First-principles data

amorphous SiO$_2$ surface with an OH density of 4.1 nm⁻², reaction C2H2N3* + H2 → triazole + H* at a full inhibitor layer of 1,2,4-triazole (bound by triazole + OH* → C2H2N3* + H2O; 3.4 per nm²), in-plane cell area 1.45 nm², pressure of the gas 10 Pa / transition-state theory on HSE06-D3(BJ)//r2SCAN+rVV10 (remark: r2SCAN+rVV10 missed its lab check on layers' densities and losses; one patch of a glass that a learned potential made; the loss may only thin the layer; the slab has a lower form) / log10 of the net turnover frequency in s⁻¹ at 150 °C, neglecting competing reactions: -13.0 / log10 of the net turnover frequency in s⁻¹ at 250 °C, neglecting competing reactions: -10.1 / log10 of the net turnover frequency in s⁻¹ at 350 °C, neglecting competing reactions: -8.1 / log10 of the net turnover frequency in s⁻¹ at 450 °C, neglecting competing reactions: -6.6
β-Si$_3$N$_4$(0001) with 6.0 OH/nm² and 6.0 NH/nm², reaction O-H* + Hf(NMe2)4 → O-Hf(NMe2)3* + HNMe2 (Hf(NMe2)4 = tetrakis(dimethylamido)hafnium) at a full inhibitor layer of bis(dimethylamino)dimethylsilane (bound by SiMe2(NMe2)2 + H* → SiC4H12N* + C2H7N; 2.0 per nm²), in-plane cell area 1.50 nm², pressure of the gas 10 Pa / transition-state theory on ωB97M-V//r2SCAN+rVV10 (remark: not checked against measurements; a higher saddle may lie on the way; from a constrained structure, not a true saddle; the separated products may be too high; the slab has a lower form; with estimated vibrations) / log10 of the net turnover frequency in s⁻¹ at 150 °C, neglecting competing reactions: -22.3 / log10 of the net turnover frequency in s⁻¹ at 250 °C, neglecting competing reactions: -18.6 / log10 of the net turnover frequency in s⁻¹ at 350 °C, neglecting competing reactions: -16.0
clean Ru(0001), reaction Ru(EtCp)2 → C14H17Ru* + H* (by C-H scission; Ru(EtCp)2 = bis(ethylcyclopentadienyl)ruthenium) at a full inhibitor layer of acetic acid (bound by AcOH → C2H3O2* + ½ H2; 7.6 per nm²), in-plane cell area 1.57 nm², pressure of the gas 10 Pa / transition-state theory on rev-vdW-DF2//r2SCAN+rVV10 (remark: not checked against measurements; from a constrained structure, not a true saddle; the final products' energy is unknown; the inhibitors move aside, over an unknown barrier; with estimated vibrations) / log10 of the net turnover frequency in s⁻¹ at 150 °C, neglecting competing reactions: -39.2 / log10 of the net turnover frequency in s⁻¹ at 250 °C, neglecting competing reactions: -32.0 / log10 of the net turnover frequency in s⁻¹ at 350 °C, neglecting competing reactions: -27.1
amorphous HfO2 with 6.7 OH per nm², reaction O-H* + HfCp2Me2 → O-Hf(C5H5)Me2* + CpH (HfCp2Me2 = bis(cyclopentadienyl)dimethylhafnium) at a full inhibitor layer of butanethiol (bound by BuSH + OH* → C4H9S* + H2O; 3.3 per nm²), less one molecule per cell,, 1.19 nm² cell, gas at 10 Pa / transition-state theory on rev-vdW-DF2//r2SCAN+rVV10 (remark: not checked against measurements; one patch of a glass that a learned potential made; with estimated vibrations) / log10 of the net turnover frequency in s⁻¹ at 150 °C, neglecting competing reactions: -9.6 / log10 of the net turnover frequency in s⁻¹ at 250 °C, neglecting competing reactions: -8.3 / log10 of the net turnover frequency in s⁻¹ at 350 °C, neglecting competing reactions: -7.4
bare W(110), reaction Mo(cht)(CO)3 → C10H7MoO3* + H* (by C-H scission; Mo(cht)(CO)3 = tricarbonyl(cycloheptatriene)molybdenum) at a full inhibitor layer of (dimethylamino)trimethylsilane (bound by SiMe3(NMe2) → SiC5H14N* + ½ H2; 2.0 per nm²), 1.48 nm² cell, gas at 10 Pa / transition-state theory on optB88-vdW//r2SCAN+rVV10 (remark: not checked against measurements; assumes that the H is carried off; the inhibitors move aside, over an unknown barrier; with estimated vibrations) / log10 of the net turnover frequency in s⁻¹ at 150 °C, neglecting competing reactions: -12.5 / log10 of the net turnover frequency in s⁻¹ at 250 °C, neglecting competing reactions: -11.0 / log10 of the net turnover frequency in s⁻¹ at 350 °C, neglecting competing reactions: -9.9
amorphous Al$_2$O$_3$ surface with an OH density of 7.2 nm⁻², reaction O-H* + GaMe3 → O-GaMe2* + CH4 (GaMe3 = trimethylgallium) at a full inhibitor layer of (dimethylamino)trimethylsilane (bound by SiMe3(NMe2) + H* → SiC3H9* + C2H7N; 2.7 per nm²), less one molecule per cell,, in-plane cell area 1.11 nm², pressure of the gas 10 Pa / transition-state theory on rev-vdW-DF2//r2SCAN+rVV10 (remark: not checked against measurements; one patch of a glass that a learned potential made; the slab has a lower form; with estimated vibrations) / log10 of the net turnover frequency in s⁻¹ at 150 °C, neglecting competing reactions: 4.4 / log10 of the net turnover frequency in s⁻¹ at 250 °C, neglecting competing reactions: 3.9 / log10 of the net turnover frequency in s⁻¹ at 350 °C, neglecting competing reactions: 3.0